[MACE-MPA-0 (machine-learned potential)] HfZrCr4 (P-3m1, no. 164): atomic volume = 15.2 Å³ per atom
[MACE-MPA-0 (machine-learned potential)] PtV2Ge4 (R-3m, no. 166): atomic volume = 16.9 Å³ per atom
[HSE06] CrOsCo4Al2 (R-3m, no. 166): electronic density of states near the Fermi level (within about 0.2 eV) = 0.272 states/eV per atom, spin polarisation near the Fermi level = 38.06 %, maximum local spin moment = 2.078 μB
[PBEsol+SOC] Ti2FeF9 (P-3m1): electronic density of states near the Fermi level (within about 0.4 eV) = 0.501 states/eV per atom, maximum local spin moment = 3.672 μB, largest magnitude of the atomic orbital moment μ_L = 0.101 μB
[OFR2] Ge2Al2S5 (P-3m1, no. 164) (remark: doubtful: it includes the strain energy of another functional's geometry): ΔE_f = -0.68 eV per atom
[HISS] LiAgAl2Se4 (I-4, no. 82): single-crystal elastic constant C13 = 42.69 GPa, single-crystal elastic constant C33 = 64.65 GPa, single-crystal elastic constant C44 = 29.48 GPa, Poisson's ratio (Voigt–Reuss–Hill average) = 0.317, longitudinal wave speed c_L in a polycrystal = 4.277 km/s, polycrystalline shear wave velocity = 2.216 km/s
[PBEsol+U] LaPdAl (Pnma, no. 62), same cell size and shape as GdPdAl: electronic density of states near the Fermi level (within about 0.4 eV) = 0.497 states/eV per atom
[PET-OMat-S (machine-learned potential)] TaCoNiTi (F-43m, no. 216): lowest optical-branch frequency at the BZ center (negative for an imaginary mode) = 78.45 cm-1
[r2SCAN] Hf2CrSi6 (C222, no. 21): calculated density = 7.297 g/cm^3, average nearest-neighbor distance ⟨d_NN⟩ = 2.530 angstrom, lattice constant a = 4.731 angstrom, cell parameter along the b axis = 8.440 angstrom, c lattice constant = 6.582 angstrom, mean bond length between the Hf site and its 10 nearest neighbours = 2.731 angstrom
[PBEsol+SOC] VSn2Se6 (C2/m, no. 12), uniaxial strain ∥ [010]: +2%: total magnetic moment per atom = 0.13 μB per atom
[MEAM (force field)] MoPd7 (I4/mmm, no. 139): K_0 = 208 GPa
[evGW0@r²SCAN] SnIBr2 (C2/m), -3% biaxial strain in the (001) plane, other dimensions held: theoretical direct gap E_g,dir = 4.533 eV
[LAK] Hf2O (P-3m1, no. 164): theoretical E_gap = 0.00 eV
[HSE06+D3(BJ)] C18H12N6NiS4 (P-1, no. 2), at 4 GPa: theoretical E_gap = 1.93 eV
[PET-OMat-S (machine-learned potential)] filled beta-cristobalite-type CsTaN2: K_0 = 102 GPa
[r2SCAN] titanium monoselenide (TiSe) (Pnma, no. 62), -1.2% isotropic strain within the (001) plane: electronic density of states near the Fermi level (within about 0.2 eV) = 0.511 states/eV per atom, E(ε) − E(0) = 3.519 meV atom⁻¹, half-trace of the in-plane stress tensor (compression negative) = -2.482 GPa
[LDA] Sc8In2AlGa (Imm2, no. 44): electronic density of states near the Fermi level (within about 0.4 eV) = 1.185 states/eV per atom
[r2SCAN] ZnCdMnNbO6 (P1, no. 1), ↑↓↑↓ spin stacking of (010) planes: calculated density = 6.196 g/cm^3, average nearest-neighbor distance ⟨d_NN⟩ = 1.948 angstrom
[r²SCAN+rVV10] Zr2MnZn (P4/mmm, no. 123), at 5 GPa: atomic volume = 16.4 Å³ per atom
[PET-OMat-S (machine-learned potential)] KFeF6 (R-3, no. 148): lowest optical-branch frequency at the BZ center (negative for an imaginary mode) = 53.04 cm-1
[PBEsol] Ag7Sn2 (P-3m1, no. 164): ΔE_f = -0.01 eV per atom
[r2SCAN] Ti2Hf2O7 (C2/m): mean bond length between the Ti site and its 6 nearest neighbours = 2.117 angstrom
[LDA] NbCu (P4/mmm, no. 123) (remark: without LO-TO splitting): ω_max(Γ) = 249 cm-1
[r2SCAN] Pt4Rh2NiAl7 (C2/m, no. 12): calculated density = 10.62 g/cm^3, average nearest-neighbor distance ⟨d_NN⟩ = 2.548 angstrom, lattice constant a = 13.65 angstrom, cell parameter along the b axis = 4.116 angstrom, c lattice constant = 8.869 angstrom, angle β between the conventional lattice vectors a and c = 129.3 degrees
[HSE06] SnGeSeTe (R3m, no. 160), -2% isotropic strain within the (10-10) plane: atomic volume = 27.0 Å³ per atom
[PBEsol] FeCo2Pd (P3m1): total magnetic moment per atom = 1.58 μB per atom
[r2SCAN] Cu2SiSe3 (Cc), -2.4% biaxial strain in the (010) plane, other dimensions held: average nearest-neighbor distance ⟨d_NN⟩ = 2.294 angstrom, shortest bond length from Cu to its first coordination sphere = 2.349 angstrom, maximum first-shell bond length around copper = 2.403 angstrom
[PBEsol] Nb2Co2SiGe (P-4m2) (remark: doubtful): hole effective mass (harmonic mean over directions) = 0.557 m_0
[PBEsol] LaPt5As (P4/mmm): ΔE_f = -0.57 eV per atom
[SCAN] SrGeCl6 (Fm-3m, no. 225): theoretical direct gap E_g,dir = 2.044 eV
[mBEEF] Fe2Pt5Zn (I4/mmm, no. 139), in the ferromagnetic phase: electronic density of states near the Fermi level (within about 0.4 eV) = 0.649 states/eV per atom, spin polarisation near the Fermi level = -13.89 %, maximum local spin moment = 3.220 μB
[PBEsol] D022 tantalum trialuminide (I4/mmm, no. 139): Debye temperature Θ_D from the average sound velocity = 520.4 K